* monoclinic TiSbTe4 (space group C2/m, monoclinic): r2SCAN+rVV10 minimum Ti–Te interatomic distance 2.78 Å, minimum Sb–Te interatomic distance 2.98 Å
* triclinic Sr2Cr3O8 (space group P-1, triclinic): r2SCAN+U minimum Cr–O interatomic distance 1.80 Å, minimum Sr–O interatomic distance 2.41 Å
* cubic CrMnIrGe (space group F-43m, cubic): r²SCAN minimum Cr–Ge interatomic distance 2.61 Å, minimum Cr–Mn interatomic distance 2.61 Å, minimum Mn–Ir interatomic distance 2.61 Å
* Cs2KCeCl6 (space group Fm-3m): r2SCAN+U minimum Ce–Cl interatomic distance 2.74 Å, minimum K–Cl interatomic distance 2.97 Å, minimum Cs–Cl interatomic distance 4.04 Å